Calculated properties

* tetragonal CuMnAs(100) deposited on hexagonal AuSn(0001): r2SCAN+rVV10 shortest interatomic distance across the interface 2.57 Å
* cubic BaF₂(111) deposited on α-Mg₃Sb₂(0001), lattice match 2: r2SCAN+rVV10 work of separation 0.826 J/m^2, shortest interatomic distance across the interface 1.92 Å, interface dipole (ID) -1.32 eV
* NaCl-type zinc(II) sulfide: DFT (r2SCAN) K0 98 GPa; vs observed: bulk modulus = 85 GPa (high-pressure phase, powder, isothermal, extrapolated to zero pressure, derivative assumed 4, static compression)
* delafossite PtCoO₂(112̄0) deposited on hexagonal WSe₂(0001), lattice match 2: r2SCAN+rVV10 (remark: this method failed a lab check: work of separation) work of separation 0.666 J/m^2
* cubic CuI(110)/tetragonal BaHfN₂(001) stack: r2SCAN+rVV10 with HSE06 band edges valence band offset (CuI relative to BaHfN₂) -0.992 eV, conduction band offset (CuI relative to BaHfN₂) -0.579 eV
* Cd₄OS₃ (I4̄2m, no. 121): hybrid DFT (HSE06) (remark: or more) smallest HSE06-calculated vertical energy difference between the electron band and the next band near the CB edge 3 eV
* Pnma HfSi(210) on Pmc21 AlGaN2(100) [wurtzite (11-20)]: r2SCAN+rVV10 (remark: this method failed a lab check: work of separation) work of separation 2.21 J/m^2
* hexagonal Ho(0001) deposited on orthorhombic Sr₃As₄(010): r2SCAN+rVV10 (remark: this method failed a lab check: work of separation) work of separation 2.06 J/m^2
* Ga₅HfLa₅O₁₈Sr (P3, no. 143): DFT (r2SCAN) magnetic moment per atom 0.00 μ_B/atom
* W₀.₇₅Mo₀.₂₅Te₂/WSe₂ heterobilayer: r2SCAN+rVV10 with HSE06 band edges conduction band offset (W0.75Mo0.25Te2 relative to WSe2) -0.115 eV
* orthorhombic Zn₂SnO₄(101) [spinel (111)]/SiC(111)B [F4̄3m] stack, lattice match 3: r2SCAN+rVV10 with HSE06 band edges valence band offset (Zn₂SnO₄ relative to SiC) -2.26 eV, conduction band offset (Zn₂SnO₄ relative to SiC) -1.67 eV
* C2/c Lu2SiO5(20-1) on C2/c Y2SiO5(20-1): r2SCAN+rVV10 work of separation 2.72 J/m^2, shortest interatomic distance across the interface 2.13 Å, interface dipole (ID) 0.0869 eV
* C49 ZrSi₂(010) deposited on cubic BaS(100): r2SCAN+rVV10 (remark: this method failed a lab check: work of separation) work of separation 1.01 J/m^2
* rock-salt MgO(100)/cubic ScAuSn(100) stack: r2SCAN+rVV10 with HSE06 band edges valence band offset (MgO relative to ScAuSn) -3.18 eV, conduction band offset (MgO relative to ScAuSn) 3.36 eV
* TmNi2OsBe2 (Cmmm): DFT (LDA) K0 184 GPa
* junction between Ga₀.₅In₀.₅As and AlAs grown on In₀.₄₉Ga₀.₅₁As(001): HSE06+SOC conduction band offset (AlAs relative to Ga0.5In0.5As) 0.571 eV, valence band offset (Ga0.5In0.5As relative to AlAs) 0.417 eV, calculated Eg(In₀.₅Ga₀.₅As) 0.683 eV, calculated Eg(AlAs) 1.67 eV
* fcc Au(100)/monoclinic Y₂SiO₅(101̄) interface: r2SCAN+rVV10 with HSE06 band edges (remark: this method failed a lab check: a barrier's change between two metals on one substrate) ΦBn 3.25 eV, ΦBp 3.31 eV
* cubic CaF₂(111)/rhombohedral MgAl₂Se₄(0001) stack: r2SCAN+rVV10 with HSE06 band edges valence band offset (CaF₂ relative to MgAl₂Se₄) -3.94 eV, conduction band offset (CaF₂ relative to MgAl₂Se₄) 3.60 eV
* orthorhombic Zr₂Se(010)/trigonal MgI₂(0001) interface: r2SCAN+rVV10 with HSE06 band edges (remark: this method failed a lab check: a barrier's change between two metals on one substrate) ΦBp 3.84 eV
* Mo–BeTe(001) interface: r2SCAN with HSE06 band edges (remark: this method failed a lab check: a barrier's change between two contacts on one III–V crystal; this method failed a lab check: a barrier's change between two nitrides or other such compounds on Si or Ge) ΦBn 2.38 eV, ΦBp 0.0259 eV
* HfNi2Si2 (I4/mmm), (116) surface, no spin: DFT-PBEsol surface formation energy 2.15 J/m^2
* Fm-3m NaCl(110) on Cmcm TlI(001), fit 2: r2SCAN+rVV10 with HSE06 band edges valence band offset (NaCl relative to TlI) -2.13 eV, conduction band offset (NaCl relative to TlI) 2.31 eV
* orthorhombic Co₂Si(001)/cubic GaSb(110) interface: r2SCAN+rVV10 with HSE06 band edges (remark: this method failed a lab check: a barrier's change between two metals on one substrate) ΦBn 0.366 eV, ΦBp 0.249 eV
* trigonal TiSe₂(0001) deposited on cubic SrTe(100): r2SCAN+rVV10 (remark: this method failed a lab check: work of separation) work of separation 0.380 J/m^2
* Tl6PbCd9Te6F14 (I-4m2): r2SCAN+rVV10 average volume per atom 22.9 Å³ per atom
* rutile RuO₂(101) deposited on tetragonal Mo₅Si₃(110): r2SCAN+rVV10 work of separation 3.43 J/m^2, shortest interatomic distance across the interface 1.84 Å, contact potential across the interface 0.736 eV
* Mo–CdSe(0001) interface: r2SCAN with HSE06 band edges (remark: this method failed a lab check: a barrier's change between two contacts on one III–V crystal; this method failed a lab check: a barrier's change between two nitrides or other such compounds on Si or Ge) ΦBn -0.556 eV, ΦBp 1.97 eV
* monoclinic ZrS₃(001)/pyrochlore La₂Zr₂O₇(110) stack: r2SCAN+rVV10 with HSE06 band edges valence band offset (ZrS₃ relative to La₂Zr₂O₇) -0.201 eV, conduction band offset (ZrS₃ relative to La₂Zr₂O₇) -3.78 eV
* MgN₃Ta₄ (P1̄, no. 2): DFT (r2SCAN) average volume per atom 12.6 Å³ per atom
* tetragonal BaSrTi₂O₆(110) [perovskite (100)]/tetragonal BaTiO₃(100) stack: r2SCAN+rVV10 with HSE06 band edges valence band offset (BaSrTi₂O₆ relative to BaTiO₃) -0.0865 eV, conduction band offset (BaSrTi₂O₆ relative to BaTiO₃) -0.0656 eV
* InAs/In0.25Al0.75P0.3125Sb0.6875 on InP(001): HSE06+SOC conduction band offset (In₀.₂₅Al₀.₇₅P₀.₃₁₂₅Sb₀.₆₈₇₅ relative to InAs) 1.07 eV, valence band offset (InAs relative to In₀.₂₅Al₀.₇₅P₀.₃₁₂₅Sb₀.₆₈₇₅) -0.166 eV, calculated Eg(InAs) 0.319 eV, calculated Eg(In₀.₂₅Al₀.₇₅P₀.₃₁₂₅Sb₀.₆₈₇₅) 1.22 eV
* Fm-3m LiI(110) on I-42d CdGeAs2(101): r2SCAN+rVV10 with HSE06 band edges valence band offset (LiI relative to CdGeAs₂) -1.43 eV, conduction band offset (LiI relative to CdGeAs₂) 3.08 eV